{"compound": "protolytic elimination of HCl from WCl6 + HCOOH to form W(HCOO)Cl5 in the gas phase", "method": "r2SCAN-D4//ωB97X-D3(BJ)", "remark": "the same calculation in ωB97M-V missed its lab check on transition metals' reaction enthalpies", "enthalpy change from reactants to products at 298 K [kJ mol⁻¹]": 10.2}
{"compound": "vapor-phase ligand metathesis of SiH2Cl2 with SiH3N(CH3)2 giving SiHCl2N(CH3)2 and SiH4", "method": "PBE0-D3(BJ)//ωB97X-D3(BJ)", "remark": "not checked against measurements", "enthalpy change from reactants to products at 298 K [kJ mol⁻¹]": -33.3}
{"compound": "the gas-phase protolysis Ir(acac)(cod) + HI → Ir(cod)I + Hacac", "system": "Hacac: acetylacetone (enol), acac: acetylacetonate, cod: 1,5-cyclooctadiene", "method": "r2SCAN-D4//ωB97X-D3(BJ)", "remark": "the same calculation in ωB97M-V missed its lab check on transition metals' reaction enthalpies", "enthalpy change from reactants to products at 298 K [kJ mol⁻¹]": 42.7}
{"compound": "protolytic elimination of HCl from TiCl4 + HCOOH to form Ti(HCOO)Cl3 in the gas phase", "method": "r2SCAN-D4//ωB97X-D3(BJ)", "remark": "the same calculation in ωB97M-V missed its lab check on transition metals' reaction enthalpies", "enthalpy change from reactants to products at 298 K [kJ mol⁻¹]": 18.9}
{"compound": "gas-phase reaction TiCl4 + HF → TiFCl3 + HCl", "method": "PBE0-D3(BJ)", "remark": "not checked against measurements", "reaction enthalpy change, ΔH_rxn (298 K) [kJ mol⁻¹]": -19.5, "entropy change of the reaction at 298 K and 1 bar [J/(mol K)]": 14}
{"compound": "vapor-phase ligand metathesis of Zn(CH3)2 with BH3 giving ZnH(CH3) and BH2CH3", "method": "r2SCAN-D4//ωB97X-D3(BJ)", "remark": "not checked against measurements", "enthalpy change from reactants to products at 298 K [kJ mol⁻¹]": -31.5}
{"compound": "reaction of NiCl2 with Si2H6 to form Ni(SiH3)Cl and SiH3Cl in the gas phase", "method": "PW6B95-D3(BJ)//ωB97X-D3(BJ)", "remark": "not checked against measurements", "enthalpy change from reactants to products at 298 K [kJ mol⁻¹]": 35.4}
{"compound": "gas-phase reaction RhCp(CO)2 → Rh(CO)2 + Cp", "method": "optB88-vdW//PBE0-D3(BJ)", "remark": "not checked against measurements", "molar enthalpy of reaction at 298 K [kJ mol⁻¹]": 353.0}
{"compound": "gas-phase reaction CH3CH(CH3)NHCCH → CH3CHNHCCH + CH3", "method": "CCSD(T)//PBE0-D3(BJ)", "remark": "not checked against measurements", "molar enthalpy of reaction at 298 K [kJ mol⁻¹]": 351.9}
{"compound": "the gas-phase reaction Al(CH3CH(CH2)CH3)2(hfac) → Al(CH3CH(CH2)CH3)(CH3CHCH2)(hfac) + CH3", "system": "hfac: hexafluoroacetylacetonate", "method": "r2SCAN+rVV10//PBE0-D3(BJ)", "remark": "not checked against measurements", "molar enthalpy of reaction at 298 K [kJ mol⁻¹]": 237.7}
{"compound": "vapor-phase SiCl2 insertion into a bond of NbF5 producing Nb(SiCl2F)F4", "method": "PBE0-D3(BJ)//ωB97X-D3(BJ)", "remark": "the same calculation in ωB97M-V missed its lab check on transition metals' reaction enthalpies", "enthalpy change from reactants to products at 298 K [kJ mol⁻¹]": -126.7}
{"compound": "gas-phase reaction SiH3CH3 → SiH2CH3 + H", "method": "optB88-vdW//PBE0-D3(BJ)", "remark": "not checked against measurements", "molar enthalpy of reaction at 298 K [kJ mol⁻¹]": 378.7}
{"compound": "gas-phase reaction SiF3(OEt) → SiHF3 + MeCHO", "method": "r2SCAN-D4//PBE0-D3(BJ)", "remark": "not checked against measurements", "reaction enthalpy change, ΔH_rxn (298 K) [kJ mol⁻¹]": 179.9}
{"compound": "gas-phase reaction PH2I → PH + HI", "method": "CCSD(T)//PBE0-D3(BJ)", "remark": "not checked against measurements", "reaction enthalpy change, ΔH_rxn (298 K) [kJ mol⁻¹]": 229.9}
{"compound": "gas-phase reaction GaMe3 + H2O → GaMe2(OH) + CH4", "method": "r2SCAN-D4//PBE0-D3(BJ)", "remark": "not checked against measurements", "reaction enthalpy change, ΔH_rxn (298 K) [kJ mol⁻¹]": -91.0}
{"compound": "gas-phase reaction Al(N(CH3)2)2(EtCp) → Al(N(CH3)2)2 + EtCp", "method": "r2SCAN+rVV10//PBE0-D3(BJ)", "remark": "not checked against measurements", "molar enthalpy of reaction at 298 K [kJ mol⁻¹]": 295.8}